Computed values

AlBNAs (Amm2, orthorhombic); r²SCAN+D3(BJ); average electron effective mass 0.52 m_0
SrBa$_{2}$O$_{3}$ (Immm, orthorhombic); mBEEF; average electron effective mass 0.54 m_0
Ba$_{2}$SF$_{2}$ (P-3m1, trigonal); TASK; average electron effective mass 0.75 m_0
HgPb$_{4}$S$_{2}$Se$_{3}$ (R3m, rhombohedral); r2SCAN; average electron effective mass 0.17 m_0
YHf2NbO8 (I-4); PBEsol; average electron effective mass 2.13 m_0
Sn$_{2}$HgMgP$_{4}$ (I-4, tetragonal); r2SCAN; average electron effective mass 0.09 m_0
W$_{2}$BaS$_{6}$ (C2/m, monoclinic); r2SCAN; average electron effective mass 0.65 m_0
TaAg$_{3}$S$_{3}$Se (R3m, rhombohedral); r2SCAN; average electron effective mass 0.52 m_0
Cs$_{2}$SiCl$_{6}$ (Fm-3m, cubic); TASK; average electron effective mass 0.93 m_0
SnKSe$_{3}$ (P-1, triclinic); r²SCAN+D3(BJ); average electron effective mass 0.48 m_0
ZrKAsO$_{5}$ (C2/c, monoclinic); r2SCAN; average electron effective mass 0.62 m_0
AlGaInAs$_{3}$ (P3m1, trigonal); N12 (remark: doubtful: the gap is so narrow that the bands may be inverted); average electron effective mass 0.03 m_0
TlAg$_{2}$CsCl$_{4}$ (P2/m, monoclinic); r2SCAN; average electron effective mass 0.52 m_0
Mg$_{6}$NPSb$_{2}$ (Fm-3m, cubic); PBEsol; average electron effective mass 0.17 m_0
InBi$_{2}$AsTa$_{4}$O$_{16}$ (P1, triclinic); WC (remark: doubtful); average electron effective mass 2.20 m_0
BaSr2Pb3S6 (C2/m); PBEsol; average electron effective mass 0.27 m_0
Ba3SrTe2Br4 (Pm); r²SCAN+D3(BJ) (remark: doubtful); average electron effective mass 0.63 m_0
Pb$_{4}$MgSSe$_{4}$ (R3m, rhombohedral); r²SCAN+rVV10+SOC; average electron effective mass 0.53 m_0
PbTl$_{2}$HgBr$_{4}$ (C2/m, monoclinic); r2SCAN; average electron effective mass 0.35 m_0
Hg$_{2}$Mg$_{2}$SeS$_{3}$ (Pm, monoclinic); PBEsol+D3(BJ); average electron effective mass 0.12 m_0
KVBrCl5 (Imm2); LDA (remark: doubtful: the gap is so narrow that the bands may be inverted); average electron effective mass 1.27 m_0
NiSr$_{2}$BaSi$_{2}$O$_{8}$ (P-3m1, trigonal); PBEsol (remark: doubtful); average electron effective mass 3.68 m_0
YBO$_{2}$S (Cmc2$_{1}$, orthorhombic); r²SCAN+D3(BJ); average electron effective mass 1.93 m_0
BiNaSSe (R3m, rhombohedral); r2SCAN; average electron effective mass 0.23 m_0
Al$_{2}$Se$_{5}$ (C2/m, monoclinic); HSE06+D3(BJ); average electron effective mass 0.25 m_0
InLiMg$_{2}$S$_{4}$ (I-42m, tetragonal); r²SCAN+D4; average electron effective mass 0.34 m_0
PbSnMg$_{2}$PAs$_{3}$ (P1, triclinic); LAK; average electron effective mass 0.09 m_0
Sn$_{2}$Ge$_{2}$STe$_{3}$ (R3m, rhombohedral); LDA; average electron effective mass 0.14 m_0
RbNaTa2O6 (Fm-3m); r2SCAN; average electron effective mass 0.42 m_0
Ba3SrSi2S8 (C2); HSE06; average electron effective mass 0.92 m_0
Mg2Cd2Zn2Se3S3 (P1); PBEsol; average electron effective mass 0.15 m_0
Al$_{4}$Sb$_{3}$As (P2$_{1}$, monoclinic); r²SCAN+D4 (remark: doubtful: the gap is so narrow that the bands may be inverted); average electron effective mass 0.06 m_0